Simulation summary

With DFT-PBEsol, we obtain for random vacancies on the W sublattice of Si2 W1 in I4/mmm (defect-to-lattice-site ratio 12.2:100, corresponding to 37% of the tungsten positions) (remark: many defects may have changed form on relaxing; a cell changed shape, which a film might not allow) a typical spacing from one tungsten atom to the closest other tungsten atom of 3.11 Å, a typical interatomic distance from tungsten to the closest silicon atom of 2.53 Å and a typical spacing from one silicon atom to the closest other silicon atom of 2.50 Å.